Compound; Case; Theory; Remark; Reactive adsorption energy E_ads vs. gas-phase adsorbate (more negative = stronger binding) [eV]
HBr adsorbed on hydroxylated tetragonal SrTiO3(001), SrO-ended, with 3.3 OH that bridge two Sr and 3.3 lattice OH per nm²; coverage 0.83 per nm², reacted: split into Br (on Sr) and H (on O), 1 Br-H bond opened; HSE06-D3//r2SCAN+rVV10; "not checked against measurements; the real surface's reconstruction is left out; the surface is metastable, as it has a lower form; other products may be lower"; -2.44